- M-phase (P21/c) HfO2 (-111) film with 6 layers of metal ions and vacuum on both sides, no surface passivation, Be incorporated on Hf sites of the second cation layer from the top, 1 per 44 Å² cell along with 1 oxygen vacancy: PBEsol on r²SCAN+rVV10 geometries (remark: the same calculation in r2SCAN+rVV10 missed its lab check; includes a move of the O vacancy to the surface) segregation energy per Be atom from the film center, negative if favored -0.534 eV per Be
- freestanding (0001)-oriented film of wurtzite ZnO (P63mc, 7 cation layers thick), 2×2 surface cell, positive face with 2 OH⁻ added, negative face with 2 H⁺ added, 1 Be replacing Zn per 36 Å² cell, located in the negative face's outermost cation layer: one-shot HSE06 on r²SCAN+rVV10 orbitals and geometries (remark: the same calculation in r2SCAN+rVV10 missed its lab check) segregation energy per Be atom from the film center, negative if favored -0.397 eV per Be